DFT results

Crystal & Space group & Case & Method & Mean initial-state EB(Ti 2p3/2) [eV] & Initial-state ΔEB of Ti 2p3/2 (max − min over sites) [eV] \\
\hline
ScTi₃S₆ & R3̄ & element: Ti & r²SCAN, initial state alone & 455.09 & 0.10 \\